With Stillinger-Weber (force field), we obtain for ordered HgS0.25Se0.75 (P3m1, no. 156) (+2.4% biaxial strain in the (0001) plane) a total energy per atom referenced to zero strain of 8.765 meV per atom and an average in-plane stress (tensile positive) of 2.105 GPa.
With SevenNet-0 (machine-learned potential), we obtain for K2WCl6 (Fm-3m, no. 225) (-1% biaxial strain in the (001) plane) a total energy per atom referenced to zero strain of 0.279 meV per atom and an average in-plane stress (tensile positive) of -0.170 GPa.
With Tersoff (force field), we obtain for SiO2 (Pna2_1, no. 33) (+3.6% uniaxial strain along [001], other dimensions held) a total energy per atom referenced to zero strain of 7.536 meV per atom and a longitudinal stress in uniaxial tension (+) or compression (−) of 4.314 GPa.
Calculations on t-HfO2 (-0.5% biaxial strain in the (001) plane) with DFT (PBE) yield a total energy per atom referenced to zero strain of 1.101 meV per atom and an average in-plane stress (tensile positive) of -2.895 GPa.